Computed values

[SevenNet-0+D3(BJ) (machine-learned potential)] AsF5 [I4/m], +0.8% biaxial strain parallel to (001): elastic strain energy = 0.105 meV per atom, avg. in-plane stress (+ = tension) = 0.145 GPa
[CHGNet 0.3.0+D3(BJ) (machine-learned potential)] TaNbO5 [Pm], +1.5% uniaxial deformation along [001], cell otherwise fixed (remark: doubtful): elastic strain energy = 2.728 meV per atom, tension-positive uniaxial stress = 4.151 GPa
[PET-OMAD-S+D3(BJ) (machine-learned potential)] ordered InSe0.5S0.5 [P-3m1], -1.5% biaxial strain parallel to (0001): elastic strain energy = 3.227 meV per atom, avg. in-plane stress (+ = tension) = -1.387 GPa
[PET-OMat-S (machine-learned potential)] TiCo [Pm-3m], -4.5% biaxial strain parallel to (001): elastic strain energy = 21.35 meV per atom, avg. in-plane stress (+ = tension) = -4.740 GPa
[PBEsol] 4H-SiC [P63mc], -1.6% uniaxial strain along [0001]: elastic strain energy = 4.538 meV per atom, tension-positive uniaxial stress = -8.758 GPa
[PET-OMAD-S (machine-learned potential)] Ti3Nb2CN4 [R3m], +2% [0001] uniaxial strain: elastic strain energy = 3.515 meV per atom, tension-positive uniaxial stress = 5.763 GPa
[Stillinger-Weber (force field)] ordered Cd0.2Zn0.8S [R3m], +2.4% biaxial strain parallel to (0001): elastic strain energy = 10.28 meV per atom, avg. in-plane stress (+ = tension) = 3.424 GPa
[PET-OMat-S+D3(BJ) (machine-learned potential)] Bi2Te2Se, atomically thin sheet, in-plane strain: +1%, biaxial: elastic strain energy = 1.358 meV per atom, mean in-plane stress (σxx + σyy)/2 (negative in compression) = 0.678 N/m